First-principles data

TaCo4Ti5 (space group P4/mmm, no. 123) was studied in SevenNet-0 (machine-learned potential) (remark: doubtful: it relaxed to a cell whose proportions differ from the given one's by over 8%), where its elastic tensor component C44 equals 36.01 GPa, its Hill-averaged Poisson ratio equals 0.430, its isotropic aggregate V_P equals 5.294 km s⁻¹, its polycrystalline shear wave velocity equals 1.849 km s⁻¹ and its θ_D from the mean sound velocity equals 258.9 K.
MgNiC2 (space group P4/nmm) was studied in DFT (PBEsol), where its elastic tensor component C44 equals 50.08 GPa, its Hill-averaged Poisson ratio equals 0.302, its isotropic aggregate V_P equals 7.489 km s⁻¹, its polycrystalline shear wave velocity equals 3.987 km s⁻¹ and its θ_D from the mean sound velocity equals 611.7 K.
BaHg2P2 (space group P-3m1) was studied in PET-MAD-S 1.6 (machine-learned potential), where its elastic tensor component C44 equals 18.18 GPa, its Hill-averaged Poisson ratio equals 0.291, its isotropic aggregate V_P equals 3.379 km s⁻¹, its polycrystalline shear wave velocity equals 1.835 km s⁻¹ and its θ_D from the mean sound velocity equals 205.9 K.
Hf3Sn2 (space group P4/mbm, no. 127) was studied in SevenNet-l3i5 (machine-learned potential), where its elastic tensor component C44 equals 56.84 GPa, its Hill-averaged Poisson ratio equals 0.374, its isotropic aggregate V_P equals 3.738 km s⁻¹, its polycrystalline shear wave velocity equals 1.674 km s⁻¹ and its θ_D from the mean sound velocity equals 200.1 K.
Within PET-OMAD-S (machine-learned potential), Ga2SbBi (space group P-4m2, no. 115) is found to have an elastic tensor component C44 of 28.29 GPa, a Hill-averaged Poisson ratio of 0.292, an isotropic aggregate V_P of 3.297 km s⁻¹, a polycrystalline shear wave velocity of 1.787 km s⁻¹ and a θ_D from the mean sound velocity of 191.0 K.
InScZnO4 (space group R3m, no. 160) was studied in MACE-MPA-0+D3(BJ) (machine-learned potential), where its elastic tensor component C44 equals 47.02 GPa, its Hill-averaged Poisson ratio equals 0.342, its isotropic aggregate V_P equals 6.182 km s⁻¹, its polycrystalline shear wave velocity equals 3.029 km s⁻¹ and its θ_D from the mean sound velocity equals 432.6 K.
AuAgCo2In2 (space group P3m1, no. 156) was studied in PET-OMat-S (machine-learned potential), where its elastic tensor component C44 equals 27.56 GPa, its Hill-averaged Poisson ratio equals 0.382, its isotropic aggregate V_P equals 3.525 km s⁻¹, its polycrystalline shear wave velocity equals 1.541 km s⁻¹ and its θ_D from the mean sound velocity equals 203.4 K.
K2MoF6 (space group P-3m1, no. 164) was studied in MACE-MPA-0 (machine-learned potential), where its elastic tensor component C44 equals 3.18 GPa, its Hill-averaged Poisson ratio equals 0.301, its isotropic aggregate V_P equals 2.749 km s⁻¹, its polycrystalline shear wave velocity equals 1.466 km s⁻¹ and its θ_D from the mean sound velocity equals 190.5 K.
ordered Cd0.4Zn0.6S0.2Te0.8 (space group R3m, no. 160) was studied in Stillinger-Weber (force field), where its elastic tensor component C44 equals 21.12 GPa, its Hill-averaged Poisson ratio equals 0.321, its isotropic aggregate V_P equals 3.784 km s⁻¹, its polycrystalline shear wave velocity equals 1.942 km s⁻¹ and its θ_D from the mean sound velocity equals 212.2 K.
Within MACE-MPA-0 (machine-learned potential), Mg2Cd2S3Se (space group P4/mmm) is found to have an elastic tensor component C44 of 34.40 GPa, a Hill-averaged Poisson ratio of 0.283, an isotropic aggregate V_P of 5.089 km s⁻¹, a polycrystalline shear wave velocity of 2.800 km s⁻¹ and a θ_D from the mean sound velocity of 340.8 K.
TiCoSn (space group P-62m, no. 189) was studied in PET-OMat-S (machine-learned potential), where its elastic tensor component C44 equals 89.98 GPa, its Hill-averaged Poisson ratio equals 0.323, its isotropic aggregate V_P equals 5.267 km s⁻¹, its polycrystalline shear wave velocity equals 2.694 km s⁻¹ and its θ_D from the mean sound velocity equals 357.2 K.
Within PET-OMAD-S (machine-learned potential), Ti5Ru3 (space group P4/mmm, no. 123) is found to have an elastic tensor component C44 of 77.05 GPa, a Hill-averaged Poisson ratio of 0.280, an isotropic aggregate V_P of 6.039 km s⁻¹, a polycrystalline shear wave velocity of 3.339 km s⁻¹ and a θ_D from the mean sound velocity of 453.3 K.
Within PET-OMat-S (machine-learned potential), WPtNi6 (space group P4/mmm) is found to have an elastic tensor component C44 of 118.8 GPa, a Hill-averaged Poisson ratio of 0.317, an isotropic aggregate V_P of 5.138 km s⁻¹, a polycrystalline shear wave velocity of 2.658 km s⁻¹ and a θ_D from the mean sound velocity of 386.9 K.
Within SevenNet-l3i5 (machine-learned potential), V5ReFe4 (space group P4/mmm) is found to have an elastic tensor component C44 of 32.95 GPa, a Hill-averaged Poisson ratio of 0.412, an isotropic aggregate V_P of 5.299 km s⁻¹, a polycrystalline shear wave velocity of 2.050 km s⁻¹ and a θ_D from the mean sound velocity of 299.1 K.
CoNi2InSb (space group P-6m2) was studied in MACE-MPA-0 (machine-learned potential), where its elastic tensor component C44 equals 58.60 GPa, its Hill-averaged Poisson ratio equals 0.315, its isotropic aggregate V_P equals 4.784 km s⁻¹, its polycrystalline shear wave velocity equals 2.489 km s⁻¹ and its θ_D from the mean sound velocity equals 331.7 K.
Within r2SCAN meta-GGA, Co3Sb (space group Pm-3m, no. 221) is found to have an elastic tensor component C44 of 148.6 GPa, a Hill-averaged Poisson ratio of 0.250, an isotropic aggregate V_P of 6.248 km s⁻¹, a polycrystalline shear wave velocity of 3.608 km s⁻¹ and a θ_D from the mean sound velocity of 518.5 K.
Mn5Si2Al (space group I4/mmm) was studied in MACE-MPA-0 (machine-learned potential), where its elastic tensor component C44 equals 114.3 GPa, its Hill-averaged Poisson ratio equals 0.278, its isotropic aggregate V_P equals 6.067 km s⁻¹, its polycrystalline shear wave velocity equals 3.365 km s⁻¹ and its θ_D from the mean sound velocity equals 497.2 K.
Within rVV10, joséite-B (Bi4Te2S) is found to have an elastic tensor component C44 of 24.16 GPa and a Hill-averaged Poisson ratio of 0.275.
Within PET-MAD-S 1.6 (machine-learned potential), ScRh5Sb (space group P4/mmm, no. 123) is found to have an elastic tensor component C44 of 84.98 GPa, a Hill-averaged Poisson ratio of 0.346, an isotropic aggregate V_P of 5.001 km s⁻¹, a polycrystalline shear wave velocity of 2.429 km s⁻¹ and a θ_D from the mean sound velocity of 320.2 K.
Within SevenNet-0 (machine-learned potential), BaBiPO6 (space group P312, no. 149) is found to have an elastic tensor component C44 of 33.20 GPa, a Hill-averaged Poisson ratio of 0.335, an isotropic aggregate V_P of 4.713 km s⁻¹, a polycrystalline shear wave velocity of 2.348 km s⁻¹ and a θ_D from the mean sound velocity of 317.2 K.
Within DFT (PBEsol), Sn4CGe3 (space group P3m1) is found to have an elastic tensor component C44 of 24.78 GPa, a Hill-averaged Poisson ratio of 0.299, a H_V (empirical estimate) of 4.128 GPa, an isotropic aggregate V_P of 4.044 km s⁻¹, a polycrystalline shear wave velocity of 2.165 km s⁻¹ and a θ_D from the mean sound velocity of 245.9 K.
ordered Hf0.5Zr0.5Pt6In (space group I4/mmm, no. 139) was studied in MACE-MPA-0 (machine-learned potential), where its elastic tensor component C44 equals 89.36 GPa, its Hill-averaged Poisson ratio equals 0.335, its isotropic aggregate V_P equals 4.218 km s⁻¹, its polycrystalline shear wave velocity equals 2.103 km s⁻¹ and its θ_D from the mean sound velocity equals 275.6 K.
Hf4WMn5 (space group P4/mmm, no. 123) was studied in r2SCAN meta-GGA (remark: doubtful: the cells may be in different spin or electronic states, so their differences needn't come from the stated change), where its elastic tensor component C44 equals 66.46 GPa.
RbBiS2 (space group R-3m, no. 166) was studied in PET-OMat-S (machine-learned potential), where its elastic tensor component C44 equals 22.46 GPa, its Hill-averaged Poisson ratio equals 0.260, its isotropic aggregate V_P equals 3.612 km s⁻¹, its polycrystalline shear wave velocity equals 2.056 km s⁻¹ and its θ_D from the mean sound velocity equals 220.4 K.
CrTi5ZrN7 (space group R3m, no. 160) was studied in PET-OMat-S (machine-learned potential), where its elastic tensor component C44 equals 166.8 GPa, its Hill-averaged Poisson ratio equals 0.258, its isotropic aggregate V_P equals 8.867 km s⁻¹, its polycrystalline shear wave velocity equals 5.062 km s⁻¹ and its θ_D from the mean sound velocity equals 781.5 K.
CoAuSn (space group I4/mmm, no. 139) was studied in MACE-MPA-0 (machine-learned potential), where its elastic tensor component C44 equals 13.39 GPa, its Hill-averaged Poisson ratio equals 0.394, its isotropic aggregate V_P equals 3.188 km s⁻¹, its polycrystalline shear wave velocity equals 1.335 km s⁻¹ and its θ_D from the mean sound velocity equals 172.9 K.
Within SevenNet-l3i5 (machine-learned potential), VTi5ZrN7 (space group R3m) is found to have an elastic tensor component C44 of 139.7 GPa, a Hill-averaged Poisson ratio of 0.317, an isotropic aggregate V_P of 8.763 km s⁻¹, a polycrystalline shear wave velocity of 4.538 km s⁻¹ and a θ_D from the mean sound velocity of 706.6 K.
Within EAM (force field), Au8Ag (space group I4/mmm, no. 139) is found to have an elastic tensor component C44 of 44.56 GPa, a Hill-averaged Poisson ratio of 0.413, an isotropic aggregate V_P of 3.296 km s⁻¹, a polycrystalline shear wave velocity of 1.266 km s⁻¹ and a θ_D from the mean sound velocity of 166.5 K.
Within DFT (PBEsol), FeCoNi6 (space group P4/mmm, no. 123) is found to have an elastic tensor component C44 of 148.9 GPa, a Hill-averaged Poisson ratio of 0.295, an isotropic aggregate V_P of 6.343 km s⁻¹, a polycrystalline shear wave velocity of 3.420 km s⁻¹ and a θ_D from the mean sound velocity of 518.6 K.
Within PET-OMat-S (machine-learned potential), BAl3AsSb3 (space group P3m1, no. 156) is found to have an elastic tensor component C44 of 24.56 GPa, a Hill-averaged Poisson ratio of 0.315, a H_V (empirical estimate) of 3.465 GPa, an isotropic aggregate V_P of 4.491 km s⁻¹, a polycrystalline shear wave velocity of 2.333 km s⁻¹ and a θ_D from the mean sound velocity of 261.8 K.
beta2-Na2UF6 was studied in SevenNet-0 (machine-learned potential), where its elastic tensor component C44 equals 21.98 GPa, its Hill-averaged Poisson ratio equals 0.283, its isotropic aggregate V_P equals 3.608 km s⁻¹, its polycrystalline shear wave velocity equals 1.984 km s⁻¹ and its θ_D from the mean sound velocity equals 278.1 K.
Ca4NiSe6 (space group R-3c, no. 167) was studied in DFT (PBEsol), where its elastic tensor component C44 equals 10.96 GPa, its Hill-averaged Poisson ratio equals 0.355, its isotropic aggregate V_P equals 3.599 km s⁻¹, its polycrystalline shear wave velocity equals 1.708 km s⁻¹ and its θ_D from the mean sound velocity equals 200.7 K.